DFT results

formula  system  theory  remark  Fermi-referenced Ta 4f binding energy of the solid minus the vacuum-referenced value for TaF5 gas [eV]  ΔBE of Ta 4f (reference: mean line inside the electrode, defect absent) [eV]
TaN(001)/amorphous HfO2/TaN(001) with an excess of 4.8 O atoms nm⁻²  Ta atom (bonded to 4 N at 2.10 to 2.28 Å and 1 O at 2.16 Å; 2.3 Å from the defect's centre; in the electrode's outer plane) at an N vacancy (0.3 Å outside the electrode's outer plane) in a stack  LAK ΔSCF on r2SCAN geometries  atoms' shifts narrowly missed their lab check; one small model of the interface; the stack has a lower, rebuilt form; includes a wider rearrangement of the stack; atoms move off their sites  -12.01  -0.23